Calculated properties

Task: estimate the rev-vdW-DF2 with spin-orbit coupling result for a 6-layer stack of BN in Ab Ca Ab Bc Ab Bc stacking (sites lettered from the bottom, anions in capitals) (remark: not checked against measurements).
Answer: V_2 − V_1 (mean electrostatic potential at each layer's atoms, layers numbered from the bottom) -103.0 mV, V_3 − V_2 (mean electrostatic potential at each layer's atoms, layers numbered from the bottom) 138.0 mV, V_4 − V_3 (mean electrostatic potential at each layer's atoms, layers numbered from the bottom) 136.0 mV, V_5 − V_4 (mean electrostatic potential at each layer's atoms, layers numbered from the bottom) -132.1 mV and V_6 − V_5 (mean electrostatic potential at each layer's atoms, layers numbered from the bottom) 102.9 mV

Q: What does LDA give for 6L MoS₂ (AbA BcB AbA BcB CaC AbA) (bottom-up stacking notation, uppercase anions) (remark: not checked against measurements)?
A: The V_2 − V_1 (mean electrostatic potential at each layer's atoms, layers numbered from the bottom) is -66.7 mV, the V_3 − V_2 (mean electrostatic potential at each layer's atoms, layers numbered from the bottom) is 78.4 mV, the V_4 − V_3 (mean electrostatic potential at each layer's atoms, layers numbered from the bottom) is -80.8 mV, the V_5 − V_4 (mean electrostatic potential at each layer's atoms, layers numbered from the bottom) is -82.4 mV and the V_6 − V_5 (mean electrostatic potential at each layer's atoms, layers numbered from the bottom) is -96.8 mV.

Task: estimate the rev-vdW-DF2 with spin-orbit coupling result for a WSe₂ multilayer of 6 layers in the AbA BcB CaC BcB AbA BcB stacking order (bottom-up stacking notation, uppercase anions) (remark: not checked against measurements).
Answer: V_2 − V_1 (mean electrostatic potential at each layer's atoms, layers numbered from the bottom) -42.5 mV, V_3 − V_2 (mean electrostatic potential at each layer's atoms, layers numbered from the bottom) -50.9 mV, V_4 − V_3 (mean electrostatic potential at each layer's atoms, layers numbered from the bottom) 50.9 mV, V_5 − V_4 (mean electrostatic potential at each layer's atoms, layers numbered from the bottom) 51.6 mV and V_6 − V_5 (mean electrostatic potential at each layer's atoms, layers numbered from the bottom) -60.0 mV

Task: estimate the rev-vdW-DF2 with spin-orbit coupling result for a 4-layer GaS stack with AbbA BaaB AbbA BaaB stacking (bottom-up stacking notation, uppercase anions) (remark: not checked against measurements).
Answer: V_2 − V_1 (mean electrostatic potential at each layer's atoms, layers numbered from the bottom) 7.9 mV, V_3 − V_2 (mean electrostatic potential at each layer's atoms, layers numbered from the bottom) 0.0 mV and V_4 − V_3 (mean electrostatic potential at each layer's atoms, layers numbered from the bottom) -7.9 mV

Q: What does HSE06 on r2SCAN+rVV10 geometries give for a 5L MoSe₂ stack with AbA BcB CaC BcB CaC stacking (bottom-up stacking notation, uppercase anions) (remark: not checked against measurements)?
A: The V_2 − V_1 (mean electrostatic potential at each layer's atoms, layers numbered from the bottom) is -38.6 mV, the V_3 − V_2 (mean electrostatic potential at each layer's atoms, layers numbered from the bottom) is -46.2 mV, the V_4 − V_3 (mean electrostatic potential at each layer's atoms, layers numbered from the bottom) is 44.8 mV and the V_5 − V_4 (mean electrostatic potential at each layer's atoms, layers numbered from the bottom) is -53.1 mV.

Task: estimate the LDA result for a 5-layer stack of H-MoTe2 in AbA BcB CaC BcB AbA stacking (bottom-up stacking notation, uppercase anions) (remark: not checked against measurements).
Answer: V_2 − V_1 (mean electrostatic potential at each layer's atoms, layers numbered from the bottom) -54.7 mV, V_3 − V_2 (mean electrostatic potential at each layer's atoms, layers numbered from the bottom) -63.4 mV, V_4 − V_3 (mean electrostatic potential at each layer's atoms, layers numbered from the bottom) 63.4 mV and V_5 − V_4 (mean electrostatic potential at each layer's atoms, layers numbered from the bottom) 54.7 mV